crystal	symmetry	case	method	remark	Fermi contact term of the ¹⁸¹Ta hyperfine coupling [MHz]
ordered Hf0.5Zr0.5O2	No. 7	Ta–Mg complex (Ta(Hf)–Mg(Hf)), polar orthorhombic phase, Hf and Zr in alternate (001) planes, charge 0, spin 1/2, about C1 symmetry, nucleus: Ta with 7 O at 1.87 to 2.26 Å, part of the defect, 3.76 Å from the atom with the most spin	HSE06 hybrid DFT	transition-metal guests' couplings missed their lab check; the PAW potential made test molecules' isotropic parts too large; the isotropic part lacks core polarization; in a test radical the isotropic part was over 25% off the all-electron value	-2.76